Calculations on TaMg2N3(010) surface (No. 12) (4.6 Å film) with DFT (r2SCAN) yield a surface energy of 3.8 J m⁻².
With DFT (r2SCAN), we obtain for Hg3CdMgTe5 (No. 44) an electron band mass of 0.04 m0.
With r2SCAN+rVV10, we obtain for Au-site Fe (FeAu) in Au2Nb (No. 191) (1 in 18) (remark: doubtful) a net magnetic moment of the simulation cell (spin only) of 1.802 μ_B.
Calculations on AlFe (No. 74) with DFT (LDA) yield a total magnetic moment per atom of 0.8 Bohr magnetons per atom.
With hybrid DFT (HSE06), we obtain for Ag2ClBr(010) surface (No. 42) (11.8 Å film) an average nearest-neighbor distance of 2.599 Å, a film thickness (nucleus to nucleus) of 10.64 Å and a closest atom–atom distance of 2.553 Å.
Calculations on ZnPt3Sb2 (No. 63) with SevenNet-l3i5 (machine-learned potential) yield a formation energy from the elements of -0.4 eV/atom.
With DSH, we obtain for Cu-site Rh (RhCu) in Cu2BaO2 (No. 141) (1 in 12) a net magnetic moment of the simulation cell (spin only) of 2 μ_B.
With PBEsol+U, we obtain for CuScSe2(11-20) surface (No. 156) (15.5 Å film) (remark: doubtful: it includes the strain energy of another functional's geometry) a surface energy of 0.6 J m⁻².
With DFT (r2SCAN), we obtain for S-site P (PS) in Cd3STe2 (No. 44) (1 in 5) a substitution energy of 2.2 eV.
With hybrid DFT (HSE06), we obtain for Mn-site Fe (FeMn) in SnMnF6 (No. 2) (1 in 4) a calculated largest gap near E_F of 2.625 eV, a calculated HOMO-LUMO gap of 2.625 eV, a net magnetic moment of the simulation cell (spin only) of 1 μ_B and a largest atomic spin magnetic moment of 4.476 μ_B.
Calculations on a neutral missing S atom (VS) (site 2 of 5) in W3TaS5Se3 (No. 6) (24-atom cell, from the pure elements) with PET-MAD-S 1.6 (machine-learned potential) (remark: doubtful: it includes the strain energy of another functional's geometry) yield a formation energy of 3.7 eV.
Calculations on P substituting for O (5-fold site) in BaPbO3 (Imma) (1 in 18) with r2SCAN+rVV10 yield a net magnetic moment of the simulation cell (spin only) of 1 μ_B and a largest atomic spin magnetic moment of 0.544 μ_B.
Calculations on ZnMgSr2(110) surface (No. 225) (5.6 Å film) with DFT-PBEsol (remark: doubtful) yield an average DOS within approximately ±0.2 eV of the Fermi level of 0.756 states/eV per atom.
With DFT-PBEsol, we obtain for Rh-site Ni (NiRh) in AlZnRhIr (No. 216) (1 in 8) (remark: doubtful) a substitution energy of 0.5 eV.
Calculations on In5CuAg8 (No. 156) with hybrid DFT (HSE06) yield an average DOS within approximately ±0.4 eV of the Fermi level of 0.252 states/eV per atom.
Calculations on a neutral missing P atom (VP) in GaInPSb (No. 24) (32-atom cell, from the pure elements) with DFT (r2SCAN) yield a formation energy of 2.8 eV.
Calculations on Ti-site Sc (ScTi) (next to 4 Co, 4 Mo and 6 Ti) in Co3MoTi4 (No. 123) (1 in 16) with DFT (r2SCAN) yield a substitution energy of 0.7 eV.
With DFT (r2SCAN), we obtain for N substituting for O in UOTe (P4/nmm) (1 in 8) (remark: doubtful: it includes the strain energy of another functional's geometry) a substitution energy of 2.0 eV.
Calculations on NiAs-type PtSn (P63/mmc) with DFT-PBEsol yield an average DOS within approximately ±0.4 eV of the Fermi level of 0.333 states/eV per atom.
Calculations on ZnNi3Sc2(10-10) surface (No. 194) (12.9 Å film) with DFT (r2SCAN) yield an average nearest-neighbor distance of 2.510 Å, a film thickness (nucleus to nucleus) of 11.57 Å and a closest atom–atom distance of 2.305 Å.
With DFT-PBEsol, we obtain for As-site Si (SiAs) in Sr2Cs2PAs (No. 99) (25% Si) (remark: doubtful: differences from other cells or methods may come from unequal k-meshes, smearings or other settings) a largest atomic spin magnetic moment of 0.442 μ_B.
With DFT (r2SCAN), we obtain for a neutral missing S atom (VS) (site 2 of 2) in SnSTe (No. 5) (24-atom cell) an average DOS within approximately ±0.4 eV of the Fermi level of 0.244 states/eV per atom.
With DFT (r2SCAN), we obtain for MnCrVSi(110) surface (No. 216) (8.0 Å film) (remark: doubtful) a surface energy of 2.3 J m⁻².
Calculations on AlGaZn2Ca (No. 44) with hybrid DFT (HSE06) yield a calculated bandgap of 0.0 eV.
With PET-OMAD-S (machine-learned potential), we obtain for Ir2LaSrGe4(010) surface (No. 38) (11.0 Å film) a surface energy of 1.0 J m⁻².
With MACE-MPA-0 (machine-learned potential), we obtain for Ni2Mo3Ru3 (No. 99) an atomic volume of 14 Å3/atom.
With DFT-PBEsol, we obtain for La2S3 (No. 167) a formation energy from the elements of -2.1 eV/atom. In experiments on La2S3 (phase not stated), the formation enthalpy is -289 kcal/mol (298 K).
With SOGGA, we obtain for a neutral In vacancy in MnAu5In (P4/mmm) (28-atom cell) an average DOS within approximately ±0.4 eV of the Fermi level of 0.450 states/eV per atom, a net magnetic moment of the simulation cell (spin only) of 18.05 μ_B and a largest atomic spin magnetic moment of 4.108 μ_B.
With WC, we obtain for Au4ScCa(110) surface (No. 123) (10.1 Å film) (remark: doubtful: it includes the strain energy of another functional's geometry) a surface energy of 1.1 J m⁻².
With MACE-MPA-0 (machine-learned potential), we obtain for Al3Co2Ti (No. 123) an atomic volume of 13 Å3/atom.
Calculations on Ir5La2B4 (No. 69) with DFT (r2SCAN) yield a lattice constant a of 5.557 Å, a lattice parameter b of 10.10 Å and a cell parameter along the c axis of 11.35 Å.
With HISS, we obtain for SnCu2P2(10-11) surface (No. 164) (5.9 Å film) a calculated bandgap of 0.0 eV.